formula & case & functional & remark & molecular adsorption energy (negative if bound) [eV] \\
\hline
bare W(110) & (cyclopentadienyl)tris(dimethylamido)hafnium adsorbed on a full inhibitor layer of 1-hexyne (bound by BuCCH → C6H9* + ½ H2; 5.4 per nm²), 1.48 nm² cell & optB88-vdW//r²SCAN+rVV10 & not checked against measurements & -0.84 \\
Cu(111) (clean surface) & RuO4 adsorbed on a full inhibitor layer of ethanethiol (bound by EtSH → C2H5S* + ½ H2; 6.1 per nm²), less one molecule per cell,, supercell area of 1.48 nm² & rev-vdW-DF2//r²SCAN+rVV10 & not checked against measurements; the inhibitors move aside, over an unknown barrier & -2.25 \\
non-crystalline TiO$_2$ with 4.1 surface OH groups per square nanometer & MoO2Cl2 adsorbed on a full inhibitor layer of butylphosphonic acid (bound by BuPO3H2 + OH* → PC4H10O3* + H2O; 3.4 per nm²), supercell area of 1.46 nm² & rev-vdW-DF2//r²SCAN+rVV10 & not checked against measurements; one patch of a glass that a learned potential made & -0.52 \\
non-crystalline Ta$_2$O$_5$ with 4.7 surface OH groups per square nanometer & bis(ethylcyclopentadienyl)ruthenium adsorbed on a full inhibitor layer of butanethiol (bound by BuSH + OH* → C4H9S* + H2O; 3.1 per nm²), supercell area of 1.27 nm² & optB88-vdW//r²SCAN+rVV10 & not checked against measurements; one patch of a glass that a learned potential made; the slab has a lower form & -1.07 \\
methylated amorphous SiO$_2$ as a model for SiOCH, with 2.8 Si–CH$_3$ nm⁻² and 1.4 OH nm⁻² & tricarbonyl(trimethylenemethane)ruthenium adsorbed on a full inhibitor layer of methanesulfonic acid (bound by MeSO3H + OH* → CH3SO3* + H2O; 0.7 per nm²), supercell area of 1.45 nm² & r²SCAN+rVV10 & not checked against measurements; one patch of a glass that a learned potential made; the slab may have a lower form & -0.48 \\
β-Si$_3$N$_4$(0001) surface terminated with 6.0 OH nm⁻² and 6.0 NH nm⁻² & HfCl4 adsorbed on a full inhibitor layer of bis(dimethylamino)dimethylsilane (bound by SiMe2(NMe2)2 + H* → SiC4H12N* + C2H7N; 2.0 per nm²), less one molecule per cell,, supercell area of 1.50 nm² & HSE06-D3(BJ)//r²SCAN+rVV10 & not checked against measurements; includes a rearrangement of the surface; the slab has a lower form & -1.87 \\
TiN(111), with a full layer of O in the places of the next N, and H on one O in three & (cyclopentadienyl)tris(dimethylamido)hafnium adsorbed, 0.93 nm² cell & optB88-vdW//r²SCAN+rVV10 & not checked against measurements; crowded by its periodic images & -1.61 \\
disordered RuO$_2$ on Ru(0001) with an OH density of 3.8 nm⁻² (ruthenium native-oxide model) & tetrakis(dimethylamido)hafnium adsorbed on a full inhibitor layer of (dimethylamino)trimethylsilane (bound by SiMe3(NMe2) + H* → SiC3H9* + C2H7N; 2.5 per nm²), less one molecule per cell,, supercell area of 1.57 nm² & rev-vdW-DF2//r²SCAN+rVV10 & not checked against measurements; its electronic state is in doubt; one patch of a glass that a learned potential made & -0.84 \\
amorphous HfO2 with 6.7 OH per nm² & (cyclopentadienyl)tris(dimethylamido)hafnium adsorbed on a full inhibitor layer of acetylacetone (enol) (bound by Hacac + OH* → C5H7O2* + H2O; 3.3 per nm²), less one molecule per cell,, 1.19 nm² cell & r²SCAN+rVV10 & not checked against measurements; one patch of a glass that a learned potential made & -0.74 \\
bare Ru(0001) & (cyclopentadienyl)tris(dimethylamido)hafnium adsorbed on a full inhibitor layer of (dimethylamino)trimethylsilane (bound by SiMe3(NMe2) → SiC5H14N* + ½ H2; 1.9 per nm²), 1.57 nm² cell & r²SCAN+rVV10 & not checked against measurements & -0.26 \\
non-crystalline Al$_2$O$_3$ with 7.2 surface OH groups per square nanometer & GaCl3 adsorbed, supercell area of 1.11 nm² & ωB97M-V//r²SCAN+rVV10 & not checked against measurements; includes a surface proton's move; one patch of a glass that a learned potential made; the slab has a lower form & -2.28 \\
Si(100)-(2×1):H with one H per dimer atom & Si3H8 adsorbed, supercell area of 1.18 nm² & rev-vdW-DF2//r²SCAN+rVV10 & not checked against measurements & -0.45 \\
bare Co(0001) & H2 adsorbed, 0.84 nm² cell & optB88-vdW//r²SCAN+rVV10 & not checked against measurements & -0.21 \\
bare Pt(111) & acetylacetone (enol) adsorbed, 1.07 nm² cell & rev-vdW-DF2//r²SCAN+rVV10 & this method missed its lab check on desorption; its electronic state is in doubt & -1.10 \\
Mo(110) (clean surface) & MoCl5 adsorbed on a full inhibitor layer of aniline (bound by aniline → C6H6N* + ½ H2; 2.6 per nm²), supercell area of 1.54 nm² & r²SCAN+rVV10 & not checked against measurements; the adsorbed precursor is ionized, so this holds only at about one per cell & -2.32 \\
hydroxylated monoclinic ZrO2(-111), with 4.5 bridging OH per nm² & acetylacetone (enol) adsorbed, 1.33 nm² cell & ωB97M-V//r²SCAN+rVV10 & not checked against measurements & -1.34 \\